## 4H-silicon carbide, complex formed by Al substituting for Si and a F interstitial, 4H polytype, charge 0, Cs symmetry, local vibrational mode: the highest of 4, mainly a stretch of C-F
PBEsol at r2SCAN's lattice results
remark: may lie within the host's longitudinal optical band
harmonic wavenumber: 953 cm-1

## α-quartz silicon dioxide in #154, complex formed by B substituting for Si and C substituting for O, charge +1, C1 symmetry, local vibrational mode: the 2nd highest of 4
RPBE at r2SCAN's lattice results
remark: its lab check passed, but had no case like this
harmonic wavenumber: 1424 cm-1